Within r2SCAN-D4//ωB97X-D3(BJ), gaseous GaMe2(OSiMe3) (name: dimethyl(trimethylsiloxo)gallium) (remark: not checked against measurements) is found to have a first vertical ionization energy of 8.74 eV, a first adiabatic ionization energy of 8.38 eV, an adiabatic electron affinity of 0.30 eV and a vertical detachment energy of the anion of 1.28 eV.
Within B2GP-PLYP-D3(BJ)//ωB97X-D3(BJ), gaseous Rh(Me-amd)2 (name: bis(N,N'-dimethylacetamidinato)rhodium) (remark: not checked against measurements) is found to have a first vertical ionization energy of 6.29 eV, an electron affinity (vertical) of 0.49 eV, an adiabatic electron affinity of 0.66 eV and a vertical detachment energy of the anion of 0.85 eV.
Within ωB97M-V//ωB97X-D3(BJ), gaseous Pt(O2CH) (name: (formato)platinum) (remark: not checked against measurements; spin-contaminated; lacks the spin-orbit correction) is found to have a first vertical ionization energy of 9.21 eV.
Within ωB97M-V//ωB97X-D3(BJ), gaseous AsMe2(NCO) (name: (isocyanato)dimethylarsine) (remark: not checked against measurements) is found to have a first vertical ionization energy of 9.15 eV, a first adiabatic ionization energy of 8.60 eV, an adiabatic electron affinity (anion is a weakly bound complex of fragments) of 0.39 eV and a vertical electron detachment energy of the weakly bound anionic fragment complex of 2.92 eV.
Within ωB97M-V//ωB97X-D3(BJ), gaseous CF2Cl2 (name: dichlorodifluoromethane) is found to have a first vertical ionization energy of 12.11 eV and a first adiabatic ionization energy of 11.60 eV.
Within ωB97M-V//ωB97X-D3(BJ), gaseous C(OH)2 (name: dihydroxocarbon) (remark: not checked against measurements) is found to have a first vertical ionization energy of 9.86 eV, a first adiabatic ionization energy of 9.04 eV, an adiabatic electron affinity (anion is a weakly bound complex of fragments) of 1.41 eV and a vertical electron detachment energy of the weakly bound anionic fragment complex of 1.27 eV.
Within ωB97M-V//ωB97X-D3(BJ), gaseous Al(SiH3)2 (name: bis(silyl)aluminium) (remark: not checked against measurements) is found to have a first vertical ionization energy of 7.07 eV, a first adiabatic ionization energy of 6.23 eV, an electron affinity (vertical) of 1.30 eV, an adiabatic electron affinity of 1.92 eV and a vertical detachment energy of the anion of 2.39 eV.
Within PBE0-D3(BJ)//ωB97X-D3(BJ), gaseous Rh(OAc) (name: (acetato)rhodium) (remark: not checked against measurements) is found to have a first vertical ionization energy of 8.36 eV, a first adiabatic ionization energy of 7.83 eV and an electron affinity (vertical) of 0.88 eV.